First-principles data

Compound; Space group; Method; Remark; Energy of formation [eV/atom]
Al3As7GaIn3; R3m; LDA; doubtful: it includes the strain energy of another functional's geometry; -0.3
H6LuNaRu; F-43m; SevenNet-l3i5+D3(BJ) (machine-learned potential); -; -0.5
Ca2MgRh2; Immm; SevenNet-0 (machine-learned potential); doubtful: it relaxed to a cell whose proportions differ from the given one's by over 8%; -0.5
Mn2ScSi2; I4/mmm; PET-OMat-S (machine-learned potential); -; -0.6
TiRhNi2; I4/mmm; MACE-MPA-0 (machine-learned potential); -; -0.5
ordered TaGe0.5Si1.5; Cm; r2SCAN+SOC; -; -0.3
AsRbZn; P63/mmc; r2SCAN; -; -0.6
AgGaHf2; Fm-3m; r2SCAN; -; -0.2
Bi2O6ZnZr; R3; PBEsol; -; -1.9
ordered Sn0.5Ge0.5S0.5Te0.5; R3m; AM05; doubtful: it includes the strain energy of another functional's geometry; -0.2
ordered Sr1.5Ca0.5Rh3Mg; R3m; r2SCAN; -; -0.3
CuInMg; F-43m; PBEsol; -; -0.1
InLa3O; P4/mmm; LAK; doubtful: it relaxed to a cell whose proportions differ from the given one's by over 8%; -1.5
AsCaLaS; R3m; PBEsol; -; -1.8
TaMo2CrO6; R3; PBEsol; doubtful; -1.9
MnAlSn; Pnma; HSE06; -; 0.6